Computed values

[r2SCAN+rVV10] cubic TaN(100)/AlO2H(100) stack: shortest distance across = 2.13 Å, interface dipole = 0.553 eV
[r2SCAN+rVV10] Ag(100)/Mg3Sb2(10-11) stack: shortest distance across = 2.56 Å, interface dipole = 1.00 eV